With PBEsol on r2SCAN+rVV10 geometries, we obtain for a short-circuited metal-insulator-metal stack (metal: Pt(111), insulator: wurtzite Al₀.₆₇Sc₀.₃₃N(0001)) (8 cation planes thick, ordered alloy with zigzag chains of the rarer cation, fcc Pt strained to fit the film, abrupt single-domain model, with Ga in place of all the outermost cations at its top interface, polarized away from the top interface) (remark: the same calculation in HSE06 missed its lab check) an electron barrier (interface that the polarization points away from) of 1.33 eV, an electron barrier (interface that the polarization points toward) of 1.88 eV, a hole barrier (interface that the polarization points away from) of 1.53 eV and a hole barrier (interface that the polarization points toward) of 0.98 eV. With r²SCAN, we obtain for an H atom (neighbours Zn at 1.61 Å (which has 4 O), In at 2.05 Å (5 O); nearest O at 2.49 and 2.54 Å) at an O vacancy with one H 3.5 Å away (charge -1; as H on metal; the missing O was bonded to 3 In and 1 Zn; the metals nearest to the vacant site are In at 1.9 Å, In at 2.2 Å, In at 2.2 Å, In at 2.4 Å and Zn at 2.9 Å) in a-InGaZnO (In:Ga:Zn = 4:2:3) (remark: such values missed their lab check, which had only other elements; a learned potential made the glass; it may ionize in a larger cell; metals trap two of the electrons, and in HSE06 such forms are almost never as stable as charge +1) a quadrupole coupling C_Q of ²H of 0.064 MHz and a field-gradient asymmetry η of 0.11. With r²SCAN, we obtain for a Se_O center in baddeleyite (ZrO₂) (on the O site with 4 Zr neighbours at a mean 2.21 Å, net spin 0 μB at charge +6 and 1 μB at charge +5, in a metastable form at charge +6) (remark: it has rearranged away from the named sites; one charge is never the lowest (negative U); an unsure charge correction; such values missed their lab check) a relaxation energy (charge +5, from the geometry of charge +6) of 2.93 eV. Calculations on an isolated Ir adatom at the A step of stepped Au(111) (square microfacet) with transition-state theory on RPBE with r2SCAN+rVV10's prefactor (remark: the same calculation in r2SCAN+rVV10 missed its lab check on barriers; the adatom is metastable, as it's lower once it enters or rearranges the surface) yield a rate per path of hopping along the step's foot (25 °C) of 0.041 s⁻¹, a rate per path of hopping along the step's foot (100 °C) of 25 s⁻¹, a rate per path of hopping along the step's foot (250 °C) of 38000 s⁻¹ and a rate per path of hopping along the step's foot (400 °C) of 2.2e+06 s⁻¹. Calculations on the etch step (*N)3SiF + HF(g) + H2O(g) → (*N)2SiF2 + *NH + H2O(g) (HF breaking the Si-N back bond, with H2O as the proton's relay) on NH₂/NH-terminated a-Si₃N₄ (4.3 NH₂ nm⁻², 4.3 NH nm⁻²) (at the Si that starts bonded to F at 1.61, N at 1.74, N at 1.74 and N at 1.75 Å, whose 1.74 Å bond breaks, 1.16 nm² cell) with HSE06-D3(BJ)//r2SCAN+rVV10 with a ωB97M-V cluster correction (remark: r2SCAN+rVV10 missed its lab check on barriers; a higher saddle may lie on the way; a lower path may exist; its edge-sharing tetrahedra may be unusually reactive; one patch of a glass that a learned potential made; one site of one small amorphous model; the surface is metastable, as it has a lower form) yield an activation barrier (from the adsorbed state) of 2.25 eV. With r2SCAN+rVV10, we obtain for a freestanding Al₂O₃ thin film with (010) surfaces and 10 cation layers derived from the bulk θ structure (C2/m) (indexed on a 11.8 × 2.9 × 5.6 Å cell, with 3 HF taken up on each face per 64 Å² cell) (remark: not checked against measurements) a mean bond length of F bound to 1 cation (at the surface) of 1.67 Å, a mean Bader charge of F bound to 1 cation (at the surface) of -0.85 e, a mean bond length of O bound to 2 cations (at the surface) of 1.74 Å, a mean Bader charge of O bound to 2 cations (at the surface) of -1.60 e, a mean bond length of O bound to 3 cations (at the surface) of 1.83 Å and a mean Bader charge of O bound to 3 cations (at the surface) of -1.65 e. With HSE06 on r2SCAN geometries, we obtain for Li_i at the 90° As-core Shockley partial in cubic GaAs (#216) (Burgers vector 1/6⟨112⟩, line along ⟨110⟩, glide plane (111), core structure: glide set, with the double-period reconstruction, one defect per 16.0 Å of line) (remark: the same calculation in r2SCAN missed its lab check in Si; the core shifts or is rebuilt, so it depends on the defects' spacing; includes the potential of a charged line, which depends on the cell) a binding energy to the dislocation (positive if they attract, Fermi level 0.25 eV above the valence band) of -0.09 eV and a binding energy to the dislocation (positive if they attract, Fermi level 1.11 eV above the valence band) of 1.99 eV. With ωB97M-V with measured sublimation enthalpies, we obtain for the reaction WH2Cp2(g) → W(s) + 5/3 CHCCHCHCCH(g) + 8/3 H2(g) (remark: this method missed its lab check) a reaction enthalpy at 298 K of 6.37 eV. Calculations on cyclo[CCHCHCHCH]* to CHCHCHCHC* over Si-terminated Mo₅Si₃(110) with rev-vdW-DF2 (remark: not checked against measurements) yield a reaction energy (each species adsorbed separately) of 0.01 eV. Calculations on a surface Ti atom (bonded to 5 O, and to Cl of the adsorbate; 0.8 Å below the adsorbate-free surface's top heavy atom) beside reacted SiH2Cl2 (split into ClH2Si (on O and Ti) and Cl (on Ti)) on clean anatase-TiO₂(101) slab (coverage 0.86 per nm²) with HSE06 ΔSCF on r2SCAN+rVV10 geometries (remark: its lab check passed, but had no case like this; other products may be lower; less sure for a transition metal in a compound) yield a core-level Ti 2p3/2 binding-energy shift (relative to the substrate's own line) of -0.16 eV. Calculations on a free-standing (100) film of 8 cation layers cut from tetragonal (P42/nmc) Hf0.5Zr0.5O2 (indexed on a 3.6 × 3.6 × 5.2 Å cell, Hf and Zr in alternate planes, with 3 × (O replaced by 2 F) on each face per 37 Å² cell) with r2SCAN+rVV10 (remark: not checked against measurements; it may have no barrier to the lower form; only metastable) yield a surface stress along the cell's 5.18 Å edge (positive if tensile) of 2.26 N/m, a surface stress perpendicular to the cell's 5.18 Å edge (positive if tensile) of -0.22 N/m and a magnitude of the shear surface stress along the cell's 5.18 Å edge of 0.22 N/m. Calculations on an F atom (bonded to Ta; one of 3 alike) of intact adsorbed TaF5 on bare NiAl(110) (coverage 1.08 per nm²) with RPBE ΔSCF on r2SCAN+rVV10 geometries (remark: not checked against measurements) yield a core-level F 1s binding-energy shift (relative to F bonded to Ta in gaseous TaF5, a mean over 5 such atoms, after adding the adsorbate-free surface's work function) of -3.39 eV. With CCSD(T)//ωB97X-D3(BJ), we obtain for the gas-phase ion-pair formation e⁻ + MgCl(OtBu) → MgCl⁻ + OtBu⁺ (rearranged) + e⁻ (remark: not checked against measurements) a thermochemical threshold energy at 0 K of 8.63 eV. Calculations on the band of the Mo-C stretch of C bonded to Mo and O (mixed with the skeletal bend at C bonded to Mo and O; the lower in wavenumber of 2 such; one mode per cell) at the reacting site after the step Mo(CO)6 → Mo(CO)5* + CO on hydroxylated (-111) surface of monoclinic HfO₂ with 2.3 terminal OH/nm² and 2.3 bridging OH/nm² (1.3 nm² cell) with GGA-PBEsol (remark: the product may have lower forms) yield a mean length of the stretching bonds of 2.051 Å. With r²SCAN, we obtain for phosphorus trapped by the nitrogen vacancy in cubic TiN (#225) (P next to 6 Ti, including the vacancy's formation, P taken from P2 gas, removed N referred to the pure element) (remark: not checked against measurements) a solution energy (without zero-point energy) of 3.52 eV and a solution energy (with zero-point energy) of 3.58 eV. With r²SCAN, we obtain for a Ga atom (bonded to 4 O; 2.80 Å from the defect) at interstitial H (charge +1; as a hydroxyl; nearest metals Ga at 2.4 Å, Ga at 2.6 Å, Ga at 2.8 Å, In at 3.1 Å and Zn at 3.1 Å) in a-InGaZnO (In:Ga:Zn = 2:1:1) (remark: such values missed their lab check; a learned potential made the glass) a quadrupole coupling C_Q of ⁷¹Ga of 20.5 MHz and a field-gradient asymmetry η of 0.14. Calculations on a Zn atom (with a share of the trapped electrons; neighbours O at 1.92, 2.03 and 2.11 Å; nearest metal In at 2.56 Å; 1.76 Å from the defect) at an O vacancy with one H 3.7 Å away (charge -1; as H on metal; the missing O was bonded to 2 In and 2 Zn; the metals nearest to the vacant site are Zn at 1.8 Å, In at 2.0 Å, Zn at 2.3 Å, In at 2.7 Å and In at 3.4 Å) in a-InGaZnO (In:Ga:Zn = 5:1:6) with r²SCAN (remark: not checked against measurements; a learned potential made the glass; it may ionize in a larger cell; metals trap two of the electrons, and in HSE06 such forms are almost never as stable as charge +1; without the cell's charged background, about 0.2 eV higher per unit of positive charge; with the core hole its sign may differ) yield an initial-state Zn 1s binding-energy shift (relative to its element's mean in the defect-free film) of 0.63 eV and an initial-state Zn 1s binding-energy shift (relative to the same atom without the defect) of 0.62 eV. Calculations on cubic BaF₂ (#225) (fluorite-type structure, in tension along [100], other stresses relaxed) with GGA-PBEsol (remark: past the first instability in r2SCAN) yield a true tensile stress (at 32.5% tensile strain) of 24.5 GPa, a true tensile stress (at 35% tensile strain) of 25.9 GPa, a true tensile stress (at 37.5% tensile strain) of 27.0 GPa, a true tensile stress (at 40% tensile strain) of 27.9 GPa, a true tensile stress (at 42.5% tensile strain) of 28.5 GPa and a true tensile stress (at 45% tensile strain) of 28.9 GPa. With detailed balance with unit sticking on RPBE//rev-vdW-DF2, we obtain for N₂/RuAl(110) with mixed Al/Ru termination (remark: the same calculation in rev-vdW-DF2 missed its lab check on binding energies) a log10 of the desorption rate constant in s⁻¹ (200 °C) of 10.3, a log10 of the desorption rate constant in s⁻¹ (300 °C) of 11.1 and a log10 of the desorption rate constant in s⁻¹ (400 °C) of 11.7. Calculations on CHCCHC adsorbed on Al/Cu-terminated θ-CuAl2(101) with rev-vdW-DF2 (remark: this method missed its lab check) yield a formation energy (against CH4(g) and H2(g)) of 6.42 eV. With RPBE on r2SCAN+rVV10 geometries, we obtain for (001)-oriented polar orthorhombic Hf₀.₅Zr₀.₅O₂ (space group Pca2_1) between short-circuited titanium-terminated TiN(111) electrodes (8 cation planes thick, ordered alloy, rock-salt TiN strained to fit the film, abrupt single-domain model, polarization counted from cubic fluorite, with 1/6 O added for each outermost cation at its top interface, polarized away from the top interface) (remark: the same calculation in HSE06 missed its lab check; the film became distorted at an interface) an electron barrier (interface that the polarization points away from) of 0.77 eV and an electron barrier (interface that the polarization points toward) of 0.34 eV. With r2SCAN with HSE06 band edges, we obtain for an Asᵢ center in cubic Ga₃AlP₄ (#215) (an ordered alloy, with the pure elements as reservoirs) (remark: a lower state may be missing; the guest may have taken a host atom's site; not checked against measurements) a formation energy with Fermi level in mid gap of 3.98 eV and a most stable charge with Fermi level in mid gap of 1 e. With DFT-LDA, we obtain for O-deficient antipolar orthorhombic (Pbca) HfO₂ with 1.56% of the O sites vacant, uncompensated (clamped to the polar phase's (001) plane at 0% biaxial strain, in its own lowest orientation, Hf32O63 cell) (remark: not checked against measurements) an energy relative to the polar Pca21 film of -19.0 meV per formula unit. Calculations on the F_O-B_Be associate in alpha-BeO (charge +1, Cs symmetry, atom: the defect's B, with 3 O as neighbours) with HSE06 at r2SCAN's lattice yield a single-atom (Einstein) wavenumber (stiffest axis, with all other atoms held) of 801 cm-1.